Calculated properties

Formula  System  Method  Remark  Result
zinc-blende ZnS(110), with one H2S for each top Zn, a third of them split into SH and H  Hf atom (in C6H18HfN3; bonded to 3 N, and to 2 S of the surface) of the adsorbed product of the step S-H* + Hf(NMe2)4 → S-Hf(NMe2)3* + HNMe2, 0.82 nm⁻² coverage  HSE06 ΔSCF on r2SCAN+rVV10 geometries  its lab check passed, but had no case like this; the surface is metastable, as it has a lower form; its calibration, in a metal, may not carry over; the product may have lower forms; less sure for a transition metal in a compound  Hf 4f7/2 binding energy (referenced to the vacuum level of the adsorbate-free surface, calibrated to one measured line) 20.02 eV
hydroxylated α-cristobalite SiO2(101) (single silanols, 4.9 OH/nm²)  band of the O-H stretch of OH bonded to Si (one mode per cell) at the reacting site after the step O-SiH2I* + H2O → O-SiH2(OH)* + HI (earlier: SiH2I2 binds at O-H and loses I as HI), 1.6 nm² surface cell  rev-vdW-DF2  not checked against measurements; the product may have lower forms  infrared intensity per cell for polarization perpendicular to the surface 5.9 km/mol
chlorine substituting for oxygen in amorphous gallium zinc oxide with Ga:Zn = 1:5  averaged over sites  HISS  a learned potential made the glass; not checked against measurements; some of its traps are shallow in r2SCAN, and may ionise in a larger cell  transition level ε(+1/−1) measured down from the CBM 0.06 eV
bare TiN(100)  reaction RuCp2 → C10H9Ru* + H* (by C-H scission, on the surface's metal atoms; RuCp2 = bis(cyclopentadienyl)ruthenium) at a full inhibitor layer of aniline (bound by aniline → C6H6N* + ½ H2; 4.5 per nm²), less one molecule per cell,, 1.78 nm² cell  optB88-vdW//r2SCAN+rVV10  not checked against measurements; other bonds change too  E(adsorbed products) − E(separated reactants) -0.38 eV
am-InGaZnO4  In atom (bonded to 5 O; to 6 O without the defect; 3.52 Å from the defect) at interstitial H (charge -1; as H on metal; nearest metals Ga at 1.8 Å, In at 1.9 Å, Ga at 2.7 Å, Zn at 3.0 Å and In at 3.1 Å)  r2SCAN  not checked against measurements; a learned potential made the glass; usually not the lowest form at this charge; without the cell's charged background, about 0.2 eV higher per unit of positive charge; with the core hole its sign may differ  initial-state chemical shift of the In 1s binding energy from its mean in the defect-free film -0.27 eV; In 1s binding energy shift in the initial-state approximation, relative to the same atom without the defect 0.07 eV
rutile-type TiO2 with 7 Sn substituted for Ti per 8 formula units  one quasi-random cell, stress-free, space group Immm, the ideal rutile cell's axes a ≤ b  PBEsol  the same calculation in r2SCAN+rVV10 missed its lab check; undoped rutile TiO2 comes out much too soft  soft phonon frequency for polarization along a 199 1/cm; ω_soft (E ∥ b) 199 1/cm; soft TO mode frequency for E ∥ c 392 1/cm; soft-mode fraction of the ionic dielectric tensor component ε_ion,aa 0.12; soft-mode fraction of the ionic dielectric constant along b 0.12; soft-mode fraction of the ionic dielectric constant along c 0.81
Rh(111) at zero adsorbate coverage  etch step CHF3(g) → CHF2 (on 1 Rh) + F (on 1 Rh) (CHF3 breaking its C-F bond), 0.99 nm² supercell  transition-state theory on rev-vdW-DF2//r2SCAN+rVV10  not checked against measurements; a lower path may exist; its electronic state is in doubt; r2SCAN+rVV10's magnetism here may be an artefact  log10 r (r in s⁻¹ per free site) from the gas phase at 1 Torr, 25 °C -24.7; log10 r (r in s⁻¹ per free site) from the gas phase at 1 Torr, 250 °C -12.6; log10 r (r in s⁻¹ per free site) from the gas phase at 1 Torr, 600 °C -5.8; log10 of the rate constant (s⁻¹) from the adsorbed state at 25 °C -16.7; log10 of the rate constant (s⁻¹) from the adsorbed state at 250 °C -3.9
amorphous Si3N4 slab terminated by NH2 (4.3 nm⁻²) and NH (4.3 nm⁻²)  Br atom (in Br3Hf; bonded to Hf) of reacted HfBr4 (split into Br3Hf (on N) and Br (on Si)), 0.86 nm⁻² coverage  HSE06 ΔSCF on r2SCAN+rVV10 geometries  its lab check passed, but had no case like this; one small patch, and a learned potential made the glass; the surface is metastable, as it has a lower form; other products may be lower  Br 3d5/2 binding energy (referenced to the vacuum level of the adsorbate-free surface, calibrated to one measured line) 72.65 eV
0.25 ML O(hcp)/Ru(0001)-(2×2)  Si atom (in SiH; bonded to H, and to O and 3 Ru of the surface; one of 2 alike) of reacted Si2H6 (split into 2 × SiH2 (on O and Ru) and 2 × H (on Ru)), 0.99 nm⁻² coverage  r2SCAN+rVV10  other products may be lower  Si-H bond distance 1.48 Å; Si(adsorbate)-O(surface) bond distance 1.71 Å; distance from Si to the nearest surface Ru atom 2.36 Å; longest Si–Ru bond length to the surface 2.72 Å; vertical position with respect to the top non-H surface atom prior to adsorption 0.8 Å
(001)-oriented SrTiO3/BaZrO3 perovskite superlattice  2 and 2 cation planes in turn, stress-free, space group Pc, pseudocubic axes a ≤ b, single domain at 0 K and fixed strain  LDA  the same calculation in r2SCAN+rVV10 missed its lab check; the cell is polar, so this may be a frozen ferroelectric's response; omits the quantum motion that keeps real SrTiO3 non-polar  mean static dielectric constant ε_0 39.3; static dielectric constant along the stacking direction 49.6; static dielectric tensor component ε_aa 34.1; b-axis static k value 34.1; static dielectric tensor component ε_cc 49.6
*CH2CHC → *CHCHC + *H over Co(0001)  -  rev-vdW-DF2  -  transition-state C–H bond length for the bond being broken 1.66 Å; imaginary frequency of the transition state (magnitude, rigid slab) 805 1/cm; q_Bader(ads) at the TS -0.87 e; ZPE correction to the forward barrier -0.14 eV
substitutional As at the Si site 3.3 Å below the Ni/Si-terminated NiSi(010) surface  indexed with b < a < c  rev-vdW-DF2  -  vertical position of As above the clean surface's outermost atoms -3.27 Å; shift of As from its lattice site 0.04 Å; minimum As–Ni interatomic distance 2.31 Å; minimum As–Si interatomic distance 2.74 Å; AIM atomic charge q_As -0.04 e; maximum host-atom displacement 0.11 Å